Relaxed structures from a DFT study of interstitial H near the interface of pseudomorphic Al0.5Ga0.5N on GaN(0001)

They can include metastable forms and reference structures, such as a clean host or a free molecule. Learned potentials proposed many of the starting structures, and made any amorphous part.

A periodic cell (Al40Ga120HN160, charge +1), relaxed in r2SCAN:
321
Lattice="12.7344 0 0 0 11.0283 0 0 0 25.6158" pbc="T T T"
N 0.002 1.839 0.733
N 3.18 1.837 0.688
N 6.367 1.84 0.73
N 9.549 1.838 0.685
N 1.589 4.594 0.687
N 4.776 4.597 0.731
N 7.956 4.596 0.682
N 11.144 4.596 0.731
N 3.185 7.355 0.731
N 6.365 7.352 0.683
N 9.551 7.354 0.728
N 12.731 7.353 0.685
N 1.593 10.112 0.734
N 4.772 10.109 0.687
N 7.96 10.111 0.728
N 11.14 10.11 0.687
Ga 4.769 0.918 1.337
Ga 7.963 0.922 1.345
Ga 11.136 0.918 1.337
Ga 0.003 3.679 1.349
Ga 3.178 3.673 1.337
Ga 6.373 3.681 1.345
Ga 9.543 3.675 1.333
Ga 1.586 6.431 1.332
Ga 4.781 6.438 1.345
Ga 7.953 6.431 1.335
Ga 11.146 6.438 1.345
Ga 3.187 9.194 1.349
Ga 6.362 9.187 1.333
Ga 9.554 9.193 1.345
Ga 12.729 9.188 1.337
Ga 1.596 0.923 1.351
N 1.593 0.921 3.313
N 4.771 0.92 3.301
N 7.96 0.919 3.3
N 11.141 0.92 3.301
N -0.001 3.676 3.309
N 3.182 3.674 3.301
N 6.37 3.679 3.301
N 9.546 3.677 3.293
N 1.589 6.433 3.292
N 4.778 6.436 3.301
N 7.956 6.433 3.296
N 11.142 6.436 3.301
N -0.001 9.191 3.301
N 3.182 9.193 3.309
N 6.366 9.189 3.293
N 9.55 9.191 3.301
Ga 3.183 1.839 3.934
Ga 6.369 1.841 3.92
Ga 9.547 1.842 3.924
Ga 12.733 1.838 3.931
Ga 1.592 4.599 3.921
Ga 4.778 4.597 3.921
Ga 7.959 4.598 3.929
Ga 11.136 4.597 3.921
Ga -0.001 7.35 3.924
Ga 3.183 7.349 3.92
Ga 6.369 7.354 3.929
Ga 9.547 7.352 3.925
Ga 1.59 10.11 3.931
Ga 4.779 10.108 3.922
Ga 7.957 10.109 3.924
Ga 11.138 10.108 3.922
N 0.001 1.837 5.908
N 3.181 1.838 5.91
N 6.371 1.842 5.881
N 9.545 1.842 5.883
N 1.591 4.602 5.88
N 4.781 4.598 5.881
N 7.958 4.597 5.89
N 11.134 4.598 5.881
N 3.184 7.346 5.881
N 12.732 7.347 5.883
N 6.368 7.353 5.889
N 9.547 7.353 5.887
N 1.59 10.112 5.908
N 4.781 10.107 5.88
N 7.958 10.111 5.886
N 11.135 10.107 5.88
Ga 1.59 0.92 6.525
Ga 4.791 0.913 6.496
Ga 7.957 0.919 6.515
Ga 11.125 0.913 6.496
Ga 3.186 3.695 6.496
Ga 6.368 3.677 6.516
Ga 9.547 3.678 6.517
Ga 12.729 3.694 6.496
Ga 1.591 6.438 6.514
Ga 4.779 6.434 6.515
Ga 7.958 6.433 6.519
Ga 11.136 6.434 6.515
Ga 3.197 9.181 6.496
Ga 6.372 9.188 6.517
Ga 9.544 9.188 6.517
Ga 12.718 9.181 6.496
N 4.802 0.909 8.455
N 7.957 0.916 8.477
N 11.114 0.909 8.455
N 3.188 3.708 8.455
N 6.367 3.675 8.48
N 9.548 3.675 8.478
N 12.727 3.707 8.457
N 1.59 6.438 8.476
N 4.781 6.435 8.477
N 7.958 6.433 8.478
N 11.133 6.435 8.477
N 3.206 9.171 8.457
N 6.369 9.19 8.477
N 9.546 9.19 8.479
N 12.709 9.172 8.455
N 1.591 0.92 8.572
Ga 3.267 1.888 9.022
Ga 12.65 1.886 9.024
Ga 1.589 10.014 9.024
Ga 6.38 1.84 9.114
Ga 9.536 1.841 9.111
Ga 1.591 4.604 9.106
Ga 4.787 4.607 9.114
Ga 7.959 4.598 9.112
Ga 11.126 4.606 9.114
Ga 3.19 7.338 9.113
Ga 12.725 7.339 9.11
Ga 6.372 7.355 9.112
Ga 9.543 7.354 9.114
Ga 4.784 10.105 9.106
Ga 7.956 10.108 9.114
Ga 11.133 10.105 9.106
Ga 1.595 0.922 10.972
N 3.222 1.862 11.013
N 12.696 1.858 11.018
N 1.588 10.067 11.018
N 6.362 1.836 11.074
N 9.553 1.839 11.068
N 1.592 4.594 11.064
N 4.77 4.594 11.074
N 7.96 4.596 11.068
N 11.14 4.593 11.074
N 0.001 7.355 11.068
N 3.179 7.352 11.073
N 6.367 7.355 11.068
N 9.547 7.352 11.074
N 4.773 10.113 11.064
N 7.955 10.109 11.074
N 11.146 10.112 11.064
Ga 4.779 0.912 11.717
Ga 7.959 0.919 11.705
Ga 11.132 0.912 11.715
Ga 0.001 3.686 11.705
Ga 3.179 3.685 11.716
Ga 6.368 3.678 11.705
Ga 9.546 3.676 11.716
Ga 1.588 6.434 11.715
Ga 4.778 6.435 11.705
Ga 7.955 6.433 11.715
Ga 11.139 6.435 11.705
Ga 3.192 9.189 11.705
Ga 6.366 9.188 11.715
Ga 9.548 9.19 11.704
Ga 12.722 9.187 11.715
H 1.54 0.893 12.881
N 4.738 0.905 13.68
N 7.988 0.937 13.656
N 11.113 0.904 13.68
N 0.029 3.689 13.656
N 3.152 3.653 13.68
N 6.397 3.695 13.657
N 9.518 3.658 13.681
N 1.559 6.411 13.68
N 7.926 6.417 13.68
N 4.806 6.453 13.656
N 11.172 6.452 13.656
N 3.208 9.21 13.656
N 6.331 9.175 13.68
N 9.584 9.212 13.656
N 12.706 9.172 13.679
N 1.614 0.934 13.886
Ga 6.373 1.841 14.281
Al 9.542 1.84 14.268
Al 3.228 1.865 14.32
Ga 12.677 1.871 14.343
Al 1.59 4.593 14.273
Ga 4.781 4.601 14.282
Al 7.958 4.598 14.267
Ga 11.136 4.602 14.282
Ga 3.186 7.346 14.282
Al 12.73 7.345 14.269
Al 6.367 7.354 14.267
Ga 9.549 7.355 14.28
Ga 1.59 10.046 14.342
Al 4.773 10.11 14.273
Ga 7.958 10.11 14.28
Al 11.14 10.109 14.273
N 3.157 1.824 16.193
N 9.517 1.818 16.16
N 6.395 1.855 16.236
N 1.556 4.574 16.165
N 4.803 4.613 16.236
N 7.925 4.576 16.16
N 11.171 4.613 16.236
N 6.332 7.334 16.16
N 12.7 7.333 16.161
N 3.212 7.37 16.237
N 9.579 7.371 16.235
N 4.738 10.091 16.164
N 7.987 10.127 16.235
N 11.11 10.092 16.164
N 0.018 1.861 16.273
N 1.62 10.116 16.273
Al 1.595 0.922 16.828
Ga 4.774 0.912 16.828
Al 7.962 0.922 16.808
Ga 11.123 0.911 16.831
Al 0.001 3.688 16.826
Ga 3.176 3.681 16.828
Al 6.371 3.68 16.807
Ga 9.54 3.672 16.813
Ga 1.582 6.43 16.815
Al 4.78 6.437 16.808
Ga 7.949 6.429 16.811
Al 11.144 6.437 16.808
Al 3.193 9.187 16.826
Ga 6.359 9.185 16.812
Al 9.552 9.193 16.807
Ga 12.716 9.179 16.831
N 1.625 0.94 18.712
N 7.993 0.94 18.698
N 0.034 3.701 18.711
N 6.4 3.697 18.698
N 4.809 6.454 18.698
N 11.176 6.454 18.698
N 3.221 9.209 18.71
N 9.584 9.211 18.698
N 4.744 0.9 18.777
N 11.106 0.899 18.779
N 3.15 3.661 18.778
N 9.518 3.658 18.768
N 1.558 6.416 18.77
N 7.926 6.415 18.766
N 6.334 9.172 18.768
N 12.698 9.171 18.78
Al 3.179 1.837 19.348
Ga 6.376 1.844 19.346
Al 9.542 1.837 19.345
Al 1.586 4.596 19.35
Ga 4.785 4.602 19.346
Al 7.953 4.593 19.34
Ga 11.146 4.602 19.347
Al 12.727 7.348 19.347
Ga 3.191 7.354 19.348
Al 6.362 7.35 19.34
Ga 9.556 7.357 19.342
Al 4.773 10.106 19.349
Ga 7.966 10.114 19.343
Al 11.134 10.105 19.349
Ga 0.004 1.845 19.35
Ga 1.599 10.112 19.35
N 3.148 1.819 21.236
N 9.513 1.819 21.233
N 1.556 4.576 21.237
N 7.922 4.575 21.23
N 6.33 7.332 21.23
N 12.698 7.331 21.235
N 4.74 10.089 21.236
N 11.105 10.089 21.236
N 0.029 1.857 21.306
N 6.398 1.857 21.303
N 4.806 4.614 21.303
N 11.172 4.614 21.304
N 3.214 7.37 21.305
N 9.581 7.371 21.3
N 1.622 10.127 21.306
N 7.989 10.128 21.301
Al 1.595 0.923 21.876
Ga 4.766 0.915 21.874
Al 7.962 0.922 21.874
Ga 11.131 0.915 21.874
Al 0.003 3.68 21.875
Ga 3.174 3.672 21.874
Al 6.371 3.68 21.873
Ga 9.54 3.672 21.872
Ga 1.582 6.429 21.876
Al 4.78 6.437 21.874
Ga 7.949 6.429 21.869
Al 11.145 6.437 21.874
Al 3.188 9.193 21.875
Ga 6.358 9.185 21.872
Al 9.553 9.193 21.874
Ga 12.724 9.185 21.874
N 1.627 0.941 23.769
N 4.74 0.9 23.831
N 7.994 0.941 23.766
N 11.107 0.9 23.831
N 0.035 3.697 23.768
N 3.148 3.657 23.831
N 6.402 3.698 23.766
N 9.515 3.657 23.829
N 1.557 6.414 23.832
N 7.924 6.414 23.826
N 4.811 6.455 23.766
N 11.177 6.455 23.767
N 3.218 9.212 23.768
N 6.332 9.171 23.829
N 9.586 9.212 23.766
N 12.699 9.171 23.831
Ga 0.004 1.842 24.396
Al 3.18 1.837 24.404
Ga 6.371 1.842 24.394
Al 9.547 1.837 24.402
Al 1.588 4.594 24.404
Ga 4.78 4.599 24.394
Al 7.955 4.595 24.401
Ga 11.146 4.599 24.394
Ga 3.188 7.356 24.394
Al 6.364 7.351 24.401
Ga 9.554 7.356 24.393
Al 12.73 7.352 24.403
Ga 1.596 10.113 24.396
Al 4.772 10.108 24.403
Ga 7.963 10.113 24.393
Al 11.139 10.108 24.403

A periodic cell (Al40Ga120HN160, charge +1), relaxed in r2SCAN:
321
Lattice="12.7344 0 0 0 11.0283 0 0 0 25.6158" pbc="T T T"
N 0.001 1.84 0.731
N 3.181 1.838 0.685
N 6.368 1.84 0.73
N 9.548 1.838 0.685
N 1.589 4.595 0.685
N 4.776 4.597 0.73
N 7.956 4.595 0.684
N 11.143 4.597 0.731
N 3.185 7.354 0.73
N 6.365 7.352 0.684
N 9.552 7.354 0.73
N 12.732 7.352 0.685
N 1.593 10.111 0.73
N 4.773 10.109 0.684
N 7.96 10.111 0.729
N 11.14 10.109 0.684
Ga 4.769 0.917 1.338
Ga 11.136 0.917 1.339
Ga 3.178 3.674 1.339
Ga 9.544 3.674 1.339
Ga 1.586 6.431 1.339
Ga 7.952 6.431 1.338
Ga 6.361 9.188 1.338
Ga 12.728 9.188 1.338
Ga 1.596 0.923 1.351
Ga 7.963 0.923 1.35
Ga 0.004 3.68 1.352
Ga 6.371 3.68 1.35
Ga 4.78 6.437 1.35
Ga 11.147 6.437 1.351
Ga 3.188 9.194 1.351
Ga 9.555 9.194 1.35
N 1.591 0.922 3.307
N 4.771 0.919 3.298
N 7.958 0.921 3.305
N 11.138 0.919 3.299
N -0.001 3.679 3.307
N 3.179 3.677 3.299
N 6.366 3.678 3.305
N 9.546 3.677 3.299
N 1.588 6.434 3.299
N 4.775 6.436 3.305
N 7.954 6.434 3.297
N 11.142 6.436 3.306
N 3.183 9.193 3.306
N 6.363 9.191 3.298
N 9.55 9.193 3.305
N 12.73 9.191 3.298
Ga 3.183 1.84 3.932
Ga 6.364 1.839 3.929
Ga 9.548 1.839 3.931
Ga 12.731 1.839 3.93
Ga 1.591 4.597 3.933
Ga 4.772 4.597 3.929
Ga 7.956 4.598 3.932
Ga 11.139 4.596 3.929
Ga -0.001 7.355 3.931
Ga 3.181 7.354 3.929
Ga 6.365 7.355 3.933
Ga 9.546 7.354 3.928
Ga 1.589 10.11 3.929
Ga 4.774 10.112 3.933
Ga 7.955 10.11 3.929
Ga 11.141 10.111 3.932
N 3.181 1.84 5.892
N 6.362 1.84 5.89
N 9.546 1.839 5.891
N 12.73 1.84 5.893
N 1.589 4.598 5.895
N 4.771 4.598 5.89
N 7.954 4.598 5.891
N 11.137 4.598 5.893
N 3.181 7.355 5.889
N 6.364 7.355 5.892
N 9.545 7.355 5.889
N 12.732 7.356 5.89
N 1.588 10.111 5.89
N 4.772 10.112 5.893
N 7.954 10.111 5.89
N 11.139 10.111 5.891
Ga 1.589 0.92 6.516
Ga 4.772 0.921 6.52
Ga 7.953 0.92 6.518
Ga 11.136 0.92 6.515
Ga 3.182 3.678 6.516
Ga 6.362 3.678 6.518
Ga 9.543 3.677 6.512
Ga 12.73 3.679 6.516
Ga 1.59 6.439 6.514
Ga 4.772 6.436 6.518
Ga 7.954 6.436 6.518
Ga 11.138 6.439 6.512
Ga 3.18 9.193 6.519
Ga 6.363 9.193 6.519
Ga 9.545 9.193 6.518
Ga 12.731 9.194 6.518
N 1.588 0.92 8.482
N 4.769 0.922 8.481
N 7.951 0.921 8.481
N 11.134 0.919 8.477
N 3.182 3.678 8.478
N 6.36 3.678 8.481
N 9.539 3.676 8.474
N 12.727 3.681 8.488
N 1.589 6.442 8.476
N 4.771 6.436 8.482
N 7.954 6.436 8.479
N 11.137 6.443 8.476
N 3.179 9.194 8.483
N 6.362 9.193 8.48
N 9.544 9.194 8.481
N 12.73 9.194 8.479
Ga 3.18 1.841 9.107
Ga 6.359 1.839 9.109
Ga 9.543 1.838 9.101
Ga 12.726 1.831 9.091
Ga 1.597 4.606 9.087
Ga 4.771 4.599 9.107
Ga 7.95 4.599 9.103
Ga 11.121 4.606 9.077
Ga 3.182 7.357 9.108
Ga 6.363 7.356 9.107
Ga 9.541 7.357 9.106
Ga 12.732 7.358 9.102
Ga 1.587 10.11 9.107
Ga 4.773 10.113 9.108
Ga 7.951 10.111 9.109
Ga 11.137 10.11 9.104
N 3.175 1.845 11.073
N 6.357 1.838 11.073
N 9.545 1.839 11.066
N 12.72 1.841 11.066
N 1.59 4.607 11.057
N 4.768 4.599 11.073
N 7.951 4.598 11.066
N 11.105 4.612 11.053
N -0.001 7.357 11.067
N 3.179 7.356 11.073
N 6.366 7.356 11.068
N 9.542 7.354 11.072
N 1.583 10.111 11.074
N 4.774 10.115 11.068
N 7.951 10.11 11.073
N 11.139 10.111 11.067
Ga 12.697 3.706 11.548
Ga 1.586 0.917 11.689
Ga 4.768 0.92 11.709
Ga 7.949 0.918 11.696
Ga 11.129 0.915 11.697
Ga 3.183 3.683 11.7
Ga 6.361 3.676 11.694
Ga 9.529 3.671 11.69
Ga 1.59 6.444 11.703
Ga 4.775 6.439 11.697
Ga 7.951 6.434 11.704
Ga 11.137 6.449 11.682
Ga 3.184 9.196 11.695
Ga 6.36 9.191 11.708
Ga 9.543 9.193 11.693
Ga 12.727 9.193 11.706
H 0.968 3.083 13.287
N 0.157 3.64 13.603
N 11.195 6.431 13.645
N 1.604 0.95 13.66
N 4.737 0.906 13.679
N 7.984 0.933 13.653
N 11.085 0.878 13.674
N 9.535 3.646 13.668
N 3.146 3.668 13.682
N 6.403 3.69 13.651
N 1.573 6.445 13.678
N 7.933 6.408 13.675
N 4.811 6.453 13.654
N 3.218 9.22 13.651
N 6.334 9.171 13.678
N 9.577 9.193 13.651
N 12.7 9.174 13.678
Al 3.187 1.839 14.274
Ga 6.364 1.835 14.275
Al 9.534 1.822 14.266
Ga 4.792 4.6 14.275
Al 7.952 4.593 14.259
Ga 11.069 4.628 14.292
Al 1.669 4.687 14.318
Ga 9.546 7.348 14.273
Al 0.01 7.362 14.266
Ga 3.206 7.375 14.277
Al 6.372 7.353 14.261
Ga 1.599 10.101 14.276
Al 4.779 10.114 14.263
Ga 7.955 10.104 14.275
Al 11.128 10.083 14.264
Ga 12.678 1.698 14.354
N 3.149 1.82 16.163
N 9.518 1.813 16.157
N 6.398 1.853 16.231
N 1.568 4.587 16.176
N 4.811 4.612 16.23
N 7.936 4.57 16.151
N 11.193 4.599 16.209
N 6.34 7.33 16.154
N 12.707 7.334 16.156
N 3.22 7.372 16.233
N 9.589 7.36 16.227
N 1.623 10.127 16.231
N 4.745 10.091 16.156
N 7.992 10.121 16.231
N 11.109 10.086 16.157
N 0.023 1.843 16.259
Al 1.608 0.914 16.819
Ga 4.771 0.912 16.811
Al 7.96 0.915 16.804
Ga 11.116 0.899 16.834
Al 0.019 3.675 16.812
Ga 3.191 3.669 16.821
Al 6.377 3.675 16.803
Ga 9.541 3.659 16.812
Ga 1.591 6.446 16.826
Al 4.787 6.436 16.804
Ga 7.954 6.425 16.807
Al 11.157 6.439 16.804
Al 3.194 9.195 16.806
Ga 6.361 9.183 16.808
Al 9.555 9.185 16.804
Ga 12.728 9.187 16.812
N 1.629 0.937 18.701
N 7.996 0.937 18.693
N 0.039 3.694 18.694
N 6.407 3.695 18.692
N 11.182 6.446 18.689
N 4.814 6.452 18.693
N 3.22 9.211 18.695
N 9.588 9.206 18.692
N 4.745 0.9 18.764
N 11.109 0.896 18.775
N 3.156 3.657 18.768
N 9.525 3.656 18.76
N 1.564 6.416 18.771
N 7.931 6.412 18.76
N 6.337 9.17 18.762
N 12.704 9.17 18.765
Ga 0.01 1.84 19.347
Al 3.183 1.834 19.345
Ga 6.377 1.841 19.341
Al 9.544 1.833 19.344
Al 1.592 4.592 19.343
Ga 4.789 4.6 19.343
Al 7.957 4.591 19.338
Ga 11.154 4.597 19.346
Al 6.366 7.348 19.337
Al 12.731 7.348 19.343
Ga 3.198 7.358 19.345
Ga 9.561 7.352 19.34
Ga 1.602 10.11 19.346
Al 4.774 10.106 19.34
Ga 7.968 10.111 19.34
Al 11.138 10.1 19.345
N 3.15 1.817 21.23
N 9.516 1.817 21.229
N 1.558 4.574 21.229
N 7.926 4.573 21.225
N 6.334 7.33 21.226
N 12.699 7.33 21.229
N 4.742 10.088 21.227
N 11.108 10.086 21.23
N 0.032 1.855 21.3
N 6.4 1.855 21.297
N 4.809 4.613 21.298
N 11.176 4.612 21.298
N 3.217 7.37 21.299
N 9.584 7.368 21.295
N 1.624 10.126 21.3
N 7.992 10.126 21.296
Al 1.598 0.921 21.874
Ga 4.768 0.913 21.872
Al 7.964 0.92 21.872
Ga 11.134 0.912 21.873
Al 0.007 3.678 21.875
Ga 3.177 3.67 21.873
Al 6.374 3.678 21.872
Ga 9.542 3.67 21.873
Ga 1.584 6.428 21.872
Al 4.783 6.435 21.872
Ga 7.951 6.427 21.87
Al 11.148 6.435 21.874
Al 3.19 9.193 21.873
Ga 6.36 9.184 21.87
Al 9.556 9.191 21.872
Ga 12.726 9.184 21.874
N 1.628 0.94 23.765
N 4.742 0.899 23.827
N 7.995 0.939 23.763
N 11.108 0.899 23.827
N 0.036 3.697 23.765
N 3.15 3.656 23.827
N 6.404 3.697 23.763
N 9.517 3.656 23.827
N 1.558 6.413 23.827
N 7.925 6.413 23.825
N 4.812 6.454 23.763
N 11.179 6.454 23.764
N 3.22 9.211 23.764
N 6.333 9.17 23.825
N 9.587 9.21 23.763
N 12.7 9.17 23.828
Ga 0.005 1.841 24.397
Al 3.181 1.836 24.404
Ga 6.373 1.841 24.395
Al 9.548 1.836 24.404
Al 1.589 4.594 24.404
Ga 4.781 4.598 24.395
Al 7.956 4.594 24.404
Ga 11.148 4.598 24.397
Ga 3.189 7.355 24.396
Al 6.365 7.351 24.403
Ga 9.556 7.355 24.396
Al 12.732 7.35 24.404
Ga 1.597 10.112 24.396
Al 4.773 10.107 24.403
Ga 7.964 10.112 24.395
Al 11.139 10.107 24.404

A periodic cell (Al40Ga120HN160, charge +1), relaxed in r2SCAN:
321
Lattice="12.7344 0 0 0 11.0283 0 0 0 25.6158" pbc="T T T"
N 0.001 1.84 0.73
N 3.181 1.838 0.685
N 6.368 1.84 0.73
N 9.549 1.838 0.684
N 1.589 4.595 0.685
N 4.776 4.596 0.731
N 7.957 4.595 0.684
N 11.144 4.596 0.73
N 3.185 7.353 0.731
N 6.365 7.352 0.684
N 9.552 7.354 0.729
N 12.732 7.352 0.684
N 1.593 10.111 0.73
N 4.773 10.109 0.684
N 7.96 10.111 0.729
N 11.14 10.109 0.684
Ga 4.769 0.916 1.339
Ga 11.136 0.916 1.338
Ga 3.178 3.674 1.339
Ga 9.545 3.673 1.338
Ga 1.585 6.431 1.339
Ga 7.953 6.431 1.338
Ga 6.362 9.188 1.338
Ga 12.728 9.188 1.338
Ga 1.596 0.923 1.351
Ga 7.964 0.922 1.35
Ga 0.004 3.68 1.351
Ga 6.372 3.68 1.351
Ga 4.78 6.437 1.351
Ga 11.147 6.437 1.35
Ga 3.188 9.194 1.35
Ga 9.556 9.194 1.35
N 1.594 0.921 3.306
N 4.774 0.919 3.299
N 7.962 0.921 3.305
N 11.141 0.919 3.298
N 0.002 3.679 3.306
N 3.182 3.676 3.3
N 6.37 3.679 3.306
N 9.55 3.676 3.298
N 1.59 6.433 3.299
N 4.778 6.436 3.306
N 7.958 6.434 3.297
N 11.145 6.436 3.305
N 3.186 9.193 3.305
N 6.366 9.191 3.297
N 9.553 9.193 3.305
N 12.732 9.191 3.298
Ga -0.001 1.839 3.929
Ga 3.185 1.84 3.933
Ga 6.368 1.838 3.928
Ga 9.553 1.84 3.933
Ga 1.593 4.597 3.933
Ga 4.776 4.596 3.929
Ga 7.962 4.597 3.931
Ga 11.142 4.596 3.929
Ga 0.001 7.354 3.932
Ga 3.183 7.354 3.928
Ga 6.37 7.354 3.931
Ga 9.551 7.353 3.929
Ga 1.591 10.11 3.929
Ga 4.777 10.11 3.932
Ga 7.959 10.11 3.929
Ga 11.144 10.111 3.933
N 0.001 1.839 5.89
N 3.186 1.84 5.895
N 6.37 1.838 5.888
N 9.553 1.84 5.892
N 1.594 4.597 5.895
N 4.778 4.597 5.893
N 7.963 4.598 5.891
N 11.144 4.597 5.89
N 0.001 7.355 5.891
N 3.184 7.355 5.889
N 6.371 7.355 5.891
N 9.552 7.354 5.89
N 1.592 10.11 5.89
N 4.778 10.11 5.891
N 7.961 10.111 5.89
N 11.144 10.112 5.893
Ga 1.591 0.919 6.516
Ga 4.78 0.919 6.514
Ga 7.962 0.92 6.518
Ga 11.144 0.921 6.52
Ga -0.001 3.677 6.516
Ga 3.186 3.678 6.517
Ga 6.373 3.676 6.512
Ga 9.554 3.678 6.518
Ga 1.592 6.438 6.515
Ga 4.777 6.439 6.512
Ga 7.962 6.436 6.518
Ga 11.143 6.435 6.518
Ga 0.001 9.193 6.519
Ga 3.185 9.193 6.517
Ga 6.37 9.193 6.518
Ga 9.552 9.192 6.519
N 1.591 0.919 8.481
N 4.782 0.918 8.476
N 7.963 0.92 8.481
N 11.146 0.922 8.481
N -0.001 3.677 8.481
N 3.188 3.68 8.486
N 6.376 3.675 8.477
N 9.555 3.677 8.479
N 1.592 6.441 8.476
N 4.778 6.443 8.477
N 7.962 6.435 8.479
N 11.144 6.436 8.482
N 0.001 9.193 8.48
N 3.185 9.194 8.481
N 6.371 9.194 8.479
N 9.553 9.192 8.482
Ga 0 1.839 9.109
Ga 3.189 1.829 9.087
Ga 6.372 1.836 9.104
Ga 9.555 1.84 9.107
Ga 1.586 4.605 9.088
Ga 4.792 4.605 9.077
Ga 7.968 4.599 9.103
Ga 11.142 4.598 9.107
Ga 0 7.357 9.106
Ga 3.183 7.356 9.104
Ga 6.375 7.358 9.103
Ga 9.552 7.355 9.11
Ga 1.591 10.108 9.107
Ga 4.78 10.109 9.105
Ga 7.962 10.111 9.109
Ga 11.145 10.113 9.108
N 0.004 1.841 11.078
N 3.194 1.839 11.059
N 6.368 1.836 11.072
N 9.557 1.841 11.068
N 1.597 4.605 11.059
N 4.805 4.612 11.055
N 7.969 4.598 11.066
N 11.143 4.598 11.073
N 0.002 7.357 11.068
N 3.181 7.354 11.072
N 6.374 7.358 11.066
N 9.549 7.353 11.073
N 1.592 10.109 11.073
N 4.779 10.111 11.067
N 7.959 10.11 11.072
N 11.146 10.114 11.068
Ga 3.219 3.698 11.552
Ga 1.595 0.914 11.689
Ga 4.782 0.914 11.702
Ga 7.967 0.919 11.695
Ga 11.143 0.919 11.709
Ga 6.386 3.672 11.679
Ga 9.554 3.674 11.704
Ga 12.73 3.684 11.689
Ga 1.588 6.443 11.703
Ga 7.961 6.434 11.705
Ga 11.143 6.439 11.698
Ga 4.781 6.451 11.679
Ga 3.187 9.195 11.696
Ga 6.371 9.193 11.704
Ga 9.554 9.193 11.698
Ga 12.73 9.193 11.706
H 2.174 3.093 13.278
N 3.017 3.582 13.632
N 6.385 3.682 13.643
N 4.789 6.445 13.644
N 1.632 0.942 13.657
N 4.763 0.882 13.678
N 7.993 0.935 13.652
N 11.114 0.905 13.679
N 0.036 3.702 13.658
N 9.515 3.654 13.675
N 1.55 6.443 13.679
N 7.921 6.408 13.675
N 11.17 6.452 13.655
N 3.215 9.211 13.654
N 6.338 9.164 13.674
N 9.581 9.208 13.653
N 12.697 9.182 13.676
Al 3.222 1.726 14.322
Ga 6.38 1.821 14.281
Al 9.551 1.836 14.263
Ga 12.726 1.835 14.287
Al 7.967 4.593 14.259
Ga 11.128 4.599 14.275
Al 1.511 4.685 14.322
Ga 4.875 4.652 14.298
Ga 3.174 7.368 14.282
Al 6.373 7.356 14.259
Ga 9.546 7.354 14.274
Al 12.715 7.372 14.265
Ga 1.585 10.102 14.276
Al 4.786 10.089 14.265
Ga 7.963 10.106 14.274
Al 11.137 10.113 14.263
N 3.155 1.807 16.18
N 6.394 1.85 16.232
N 9.514 1.817 16.156
N 0.029 1.856 16.238
N 1.548 4.587 16.18
N 4.784 4.6 16.211
N 7.914 4.571 16.15
N 11.165 4.611 16.23
N 6.324 7.324 16.151
N 12.694 7.335 16.158
N 3.206 7.37 16.233
N 9.573 7.367 16.23
N 1.617 10.126 16.232
N 4.741 10.085 16.157
N 7.984 10.122 16.231
N 11.105 10.091 16.156
Al 1.585 0.914 16.817
Ga 4.779 0.9 16.829
Al 7.965 0.916 16.804
Ga 11.128 0.912 16.812
Ga 3.158 3.663 16.818
Al 6.372 3.667 16.807
Ga 9.536 3.668 16.808
Al 12.723 3.676 16.816
Ga 1.573 6.447 16.829
Al 4.769 6.442 16.807
Ga 7.946 6.425 16.806
Al 11.139 6.436 16.804
Al 3.184 9.195 16.807
Ga 6.358 9.179 16.809
Al 9.551 9.19 16.802
Ga 12.718 9.188 16.812
N 1.622 0.937 18.7
N 7.99 0.937 18.693
N 0.028 3.695 18.7
N 6.393 3.696 18.69
N 4.804 6.447 18.69
N 11.173 6.452 18.693
N 3.215 9.209 18.695
N 9.582 9.209 18.692
N 4.742 0.897 18.772
N 11.106 0.9 18.764
N 3.146 3.656 18.762
N 9.512 3.656 18.762
N 1.555 6.417 18.773
N 7.921 6.412 18.76
N 6.331 9.167 18.762
N 12.698 9.171 18.765
Ga 0.002 1.84 19.346
Al 3.175 1.831 19.343
Ga 6.374 1.84 19.346
Al 9.542 1.834 19.339
Al 1.58 4.592 19.343
Ga 4.778 4.597 19.347
Al 7.949 4.591 19.338
Ga 11.142 4.6 19.343
Al 6.359 7.346 19.338
Ga 3.188 7.357 19.346
Ga 9.553 7.356 19.339
Al 12.721 7.35 19.343
Ga 1.595 10.11 19.346
Al 4.768 10.101 19.344
Ga 7.963 10.111 19.34
Al 11.133 10.105 19.34
N 3.145 1.817 21.229
N 9.512 1.817 21.227
N 1.553 4.573 21.229
N 7.919 4.573 21.225
N 6.327 7.329 21.225
N 12.694 7.331 21.23
N 4.737 10.087 21.23
N 11.104 10.088 21.227
N 0.028 1.855 21.3
N 6.396 1.856 21.299
N 4.803 4.612 21.298
N 11.169 4.612 21.298
N 3.212 7.369 21.299
N 9.578 7.369 21.296
N 1.62 10.126 21.3
N 7.987 10.126 21.296
Al 1.593 0.921 21.874
Ga 4.764 0.912 21.873
Al 7.961 0.92 21.872
Ga 11.129 0.913 21.872
Al 0 3.678 21.873
Ga 3.17 3.67 21.875
Al 6.369 3.678 21.874
Ga 9.537 3.67 21.871
Ga 1.579 6.428 21.873
Al 4.777 6.435 21.874
Ga 7.946 6.427 21.87
Al 11.143 6.435 21.872
Al 3.185 9.192 21.875
Ga 6.356 9.183 21.872
Al 9.552 9.192 21.871
Ga 12.721 9.185 21.873
N 1.626 0.94 23.765
N 4.739 0.899 23.827
N 7.993 0.939 23.763
N 11.106 0.899 23.826
N 0.034 3.697 23.764
N 3.147 3.656 23.828
N 6.401 3.697 23.764
N 9.514 3.656 23.826
N 1.555 6.413 23.827
N 7.922 6.413 23.825
N 4.809 6.453 23.764
N 11.176 6.454 23.764
N 3.217 9.211 23.765
N 6.331 9.169 23.826
N 9.585 9.211 23.762
N 12.698 9.17 23.827
Ga 0.003 1.841 24.396
Al 3.179 1.836 24.404
Ga 6.371 1.841 24.396
Al 9.546 1.836 24.403
Al 1.587 4.593 24.404
Ga 4.779 4.598 24.397
Al 7.954 4.593 24.403
Ga 11.145 4.598 24.395
Ga 3.187 7.355 24.397
Al 6.363 7.35 24.404
Ga 9.554 7.355 24.395
Al 12.729 7.35 24.403
Ga 1.595 10.112 24.396
Al 4.771 10.107 24.404
Ga 7.963 10.112 24.395
Al 11.137 10.107 24.403
